{"compound": "the reaction SiBrN(CH3)2* → SiN(CH3)2* + Br* on Si-terminated hexagonal MoSi2(10-11)", "method": "rev-vdW-DF2", "breaking Si-Br bond distance at the TS [Å]": 2.48, "ν_imag of the transition state (magnitude, slab frozen) [cm-1]": 20, "q_Bader(ads) at the TS [e]": -0.25, "ZPE(TS) − ZPE(reactant state) [eV]": -0.03}
{"compound": "monoclinic HfO2(010) between TiN(001) electrodes with 3.7 more O per nm²", "system": "added F atom (bonded to 2 Hf at 2.20 to 2.32 Å and 1 Ti at 2.21 Å; 2.0 Å into the monoclinic HfO2(010) from the electrode's outer plane) at F on O's site (2.0 Å into the monoclinic HfO2(010) from the electrode's outer plane) in a stack", "method": "PBEsol ΔSCF on r2SCAN geometries", "remark": "atoms' shifts narrowly missed their lab check; one small model of the interface; the oxide's binding energies are probably too high", "binding energy of the fluorine 1s core level from the Fermi energy, calibrated using one experimental line [eV]": 686.04}
{"compound": "amorphous SiO2 with 4.1 OH per nm²", "system": "tricarbonyl(cycloheptatriene)molybdenum adsorbed, 1.45 nm² cell, gas at 10 Pa", "method": "transition-state theory on rev-vdW-DF2//r2SCAN+rVV10", "remark": "not checked against measurements; one patch of a glass that a learned potential made; the slab has a lower form", "log10 θ_mol,eq (fractional, non-reactive) at 250 °C": -6.1}
{"compound": "clean (100) surface of TiN", "system": "surface Ti atom (bonded to 5 N, and to O of the adsorbate; 0.1 Å below the adsorbate-free surface's top heavy atom) beside intact adsorbed SiMe3(OEt), adsorbate coverage of 0.86 per nm²", "method": "RPBE ΔSCF on r2SCAN+rVV10 geometries", "remark": "its lab check passed, but had no case like this", "XPS chemical shift of Ti 2p3/2 from the substrate component [eV]": 0.15}
{"compound": "rhenium", "space_group": "P6_3/mmc", "system": "Zr on Re's site at the I2 stacking fault on (0001)", "method": "r2SCAN", "remark": "this method missed its lab check", "change in fault energy per 1% of sites, estimated for a dilute random solid solution [mJ/m²]": -53.6}
{"compound": "H2* → 2 H* step over Ir(111) with ethylcyclopentadienyl (EtCp) preadsorbed at 2.5 ligands/nm²", "system": "slab area 1.61 × 10⁻¹⁴ cm² per cell", "method": "rev-vdW-DF2", "remark": "not checked against measurements; it may split as it lands", "reaction energy E_rxn, non-interacting separate adsorbates [eV]": -0.78}
{"compound": "nickel monosilicide (110) surface", "space_group": "Pnma", "system": "outer planes as cut: Si/Ni2/Si/Si at depths of 0.0/0.5/1.0/1.4 Å, axes: 5.2 × 3.4 × 5.6 Å", "method": "RPBE//rev-vdW-DF2", "remark": "not checked against measurements", "E_vac − EF [eV]": 4.58, "expt.": "NiSi (Pnma): work function 4.82 eV"}
{"compound": "F-terminated α-Al2O3(0001) (15.3 F/nm²)", "system": "reaction Al(OH)3* → Al vacancy + Al(OH)3(g) at a top Al atom (originally bonded to 3 O and 3 F), periodic surface cell, 1.37 nm² in area", "method": "ωB97M-V//r2SCAN+rVV10", "remark": "not checked against measurements", "E_des(etch product) [eV]": 5.26}
{"compound": "Ge3LiSr2", "space_group": "Fddd", "system": "crystal structure from r²SCAN, cell edges a, b, c in order of increasing length", "method": "HSE06", "remark": "its Fermi surface is small, so slight doping could change this greatly", "Sharvin conductance per unit area through the (001) plane [×10¹⁵ S/m²]": 0.0375, "Sharvin conductance per unit area through the (100) plane [×10¹⁵ S/m²]": 0.0401, "Sharvin conductance per unit area through the (010) plane [×10¹⁵ S/m²]": 0.0585, "Sharvin conductance per unit area through the (110) plane [×10¹⁵ S/m²]": 0.0470, "Sharvin conductance per unit area through the (101) plane [×10¹⁵ S/m²]": 0.0400, "Sharvin conductance per unit area through the (011) plane [×10¹⁵ S/m²]": 0.0519}
{"compound": "shorted SrRuO3(001)/BaTiO3(001)/SrRuO3(001) MFM stack (tetragonal P4mm ferroelectric, SrO electrode termination)", "system": "single-domain TiO2-terminated slab at -2.2% biaxial misfit strain, 17 cation layers thick, cubic perovskite SrRuO3 constrained to the slab's in-plane lattice, abrupt contacts", "method": "LDA on r2SCAN+rVV10 geometries", "remark": "the same calculation in r2SCAN+rVV10 missed its lab check; sensitive to spin; a band edge is near the Fermi level in r2SCAN+rVV10, so carriers may spill into the film; includes any change in the interface's bonding", "ΔΦB for electrons (P away from electrode − P toward electrode) [eV]": 1.13}
{"compound": "the gas-phase dissociation Ru(CO)4(OH2) → Ru(CO)4 + H2O", "method": "ωB97M-V//ωB97X-D3(BJ)", "remark": "not checked against measurements", "BDE at 0 K [eV]": 0.32}
{"compound": "lone Ru adatom on a single pseudomorphic Ru layer supported on Rh(111)", "method": "transition-state theory on r2SCAN+rVV10 with PBEsol's prefactor", "remark": "not checked against measurements; the program warned about an electronic state; functionals disagree on its spin; the slab's magnetism may be an artefact; the added element's arrangement is assumed", "site-to-site jump frequency per path along the easiest direction at 25 °C [s⁻¹]": 330000, "site-to-site jump frequency per path along the easiest direction at 100 °C [s⁻¹]": 8.3e+06, "site-to-site jump frequency per path along the easiest direction at 250 °C [s⁻¹]": 3.3e+08, "site-to-site jump frequency per path along the easiest direction at 400 °C [s⁻¹]": 2.6e+09}
{"compound": "Mo(NH2)Cp adsorbed on Mo/N-terminated β-Mo2N(001)", "method": "optB88-vdW//rev-vdW-DF2", "remark": "the same calculation in rev-vdW-DF2 missed its lab check", "energy of formation from Mo(s), CH4(g), NH3(g) and H2(g) [eV]": 3.53}
{"compound": "amorphous In-Ga-Zn oxide (In:Ga:Zn = 2:1:1)", "system": "O atom (bonded to 1 Ga and 2 Zn; 3.38 Å from the defect) at an O vacancy (charge +2; the missing O was bonded to 1 In and 2 Ga; nearest metals In at 2.0 Å, Ga at 2.6 Å, Ga at 2.7 Å, Zn at 3.1 Å and Zn at 3.3 Å)", "method": "HSE06 on r2SCAN geometries", "remark": "such values missed their lab check; a learned potential made the glass", "¹⁷O quadrupole coupling constant (C_Q) [MHz]": 4.93}
{"compound": "non-crystalline In2O3", "system": "O atom (bonded to 3 In at 2.12 to 2.13 Å), no defects, quench #4", "method": "HSE06 on r2SCAN geometries", "remark": "such values missed their lab check; a learned potential made the glass", "¹⁷O quadrupole coupling constant (C_Q) [MHz]": 2.70}
{"compound": "Ti3Rh2In3", "space_group": "P-62m", "method": "r2SCAN", "a [Å]": 7.284, "c [Å]": 3.063}